DFT results

formula & space group & system & method & remark & result \\
\hline
BaRhIrSn2 & P4/nmm & - & DFT-r2SCAN & - & cell parameter a 4.678 Å; lattice parameter c 10.69 Å; density ρ 9.513 g cm⁻³; mean distance to the closest neighbouring atom 2.850 Å \\
LiC2S2 & C2/m & - & evGW0@r2SCAN & - & computed E_g (direct) 2.804 eV \\
CdMoN2 & P63mc & - & v2-sregTM & - & DOS near E_F (about ±0.2 eV) 0.151 states/eV per atom \\
Ni2BrCl3 & P1 & P1 site ordering, fraction of unlike pairs = 36% & DFT-r2SCAN & doubtful: the gap is so narrow that the bands may be inverted & electron band mass 1.42 m0 \\